Calculated properties

SevenNet-l3i5 (machine-learned potential) run on monoclinic AlB3P3As [Pm, No. 6] finished: lowest zone-center optical phonon frequency (negative if imaginary) = 112.7 cm^-1
PBEsol run on monoclinic ordered CdSe0.75Te0.25 [Cm, No. 8] finished: lattice parameter a = 16.16 Å, b-axis lattice constant = 4.378 Å, length of lattice vector c = 7.563 Å, calculated density = 5.715 g/cm³, mean nearest-neighbor separation = 2.657 Å, β (conventional cell) = 117.9 degrees